When GaInO6Sc2 (space group P-3m1, No. 164) is calculated with SevenNet-l3i5 (machine-learned potential), the volume is 12.6 Å3/atom.
When Bi7Pt4Sb (space group R3, No. 146) ((0001) biaxial strain, ε = -0.8%) is calculated with DFT (PBEsol), the out-of-plane strain normal to (0001) is 0.967 %.
We ran PBE+D3+SOC on CsCu3S2 (space group P-3m1, No. 164) (uniaxial ε_[1-100] = -4.5%, ε⊥ = 0) and found that its hole effective mass (harmonic mean over directions) is 0.651 m_e.
When ordered ZnS0.5Se0.5 (space group P-4m2, No. 115) is calculated with Stillinger-Weber (force field), the polycrystalline shear modulus in the Voigt-Reuss-Hill approximation is 29.44 GPa, the E_VRH is 78.49 GPa, the second-order elastic constant C11 is 120.8 GPa, the second-order elastic constant C12 is 52.38 GPa, the second-order elastic constant C13 is 62.21 GPa and the second-order elastic constant C33 is 110.6 GPa.
We ran PET-OMat-S (machine-learned potential) on AlCoNbNi (space group P4mm, No. 99) and found that its volume is 13.0 Å3/atom.
When InBN2 (space group P3m1) (at 4 GPa) is calculated with DFT (PBE), the calculated minimum vertical band gap is 0.779 eV.
When Ba2Au3Bi3O8 (space group R32) is calculated with MACE-MPA-0 (machine-learned potential) (remark: without LO-TO splitting), the highest-frequency Γ mode without LO–TO splitting is 399 cm^-1.
We ran DFT-LDA on a two-dimensional (2D) nanosheet of As2Sb2Se3Te3 (remark: doubtful) and found that its electron affinity is 4.94 eV.